First-principles data

- α-Al2O3 (space group R-3c), Hf on Al's site next to Zr on Al's site, in its lowest form at each charge: r2SCAN (remark: the supercell may bias an open shell's anisotropy; not checked against measurements) slope of the formation energy with tensile biaxial strain in the (001) plane (charge -1, Fermi level at the valence band top) -688 meV/%, slope of the formation energy with tensile strain under uniaxial stress along [100] (charge -1, Fermi level at the valence band top, minimum over orientations) -284 meV/%, slope of the formation energy with tensile strain under uniaxial stress along [100] (charge -1, Fermi level at the valence band top, maximum over orientations) -220 meV/%
- baddeleyite-type HfO2, nitrogen-yttrium pair (N_O–Y_Hf), most stable configuration of each charge state: r2SCAN (remark: the supercell may bias an open shell's anisotropy; not checked against measurements) slope of the formation energy with tensile biaxial strain in the (001) plane (charge +3, Fermi level at the valence band top) -143 meV/%, slope of the formation energy with tensile strain under uniaxial stress along [100] (charge +3, Fermi level at the valence band top) -73 meV/%
- MgO (space group Fm-3m), Ga on Mg's site next to N on O's site, in its lowest form at each charge: r2SCAN (remark: the supercell may bias an open shell's anisotropy; not checked against measurements) slope of the formation energy with tensile biaxial strain in the (001) plane (charge +1, Fermi level at the valence band top, minimum over orientations) -49 meV/%, slope of the formation energy with tensile biaxial strain in the (001) plane (charge +1, Fermi level at the valence band top, maximum over orientations) -25 meV/%, slope of the formation energy with tensile strain under uniaxial stress along [110] (charge +1, Fermi level at the valence band top, minimum over orientations) -57 meV/%, slope of the formation energy with tensile strain under uniaxial stress along [110] (charge +1, Fermi level at the valence band top, maximum over orientations) 11 meV/%
- low quartz (SiO2), tin-vacancy pair (Sn_Si–V_O), most stable configuration of each charge state: DD-r²SCAN (remark: the supercell may bias an open shell's anisotropy; not checked against measurements) slope of the formation energy with tensile biaxial strain in the (001) plane (charge -1, Fermi level at the valence band top) -45 meV/%, slope of the formation energy with tensile strain under uniaxial stress along [100] (charge -1, Fermi level at the valence band top, minimum over orientations) -42 meV/%, slope of the formation energy with tensile strain under uniaxial stress along [100] (charge -1, Fermi level at the valence band top, maximum over orientations) -2 meV/%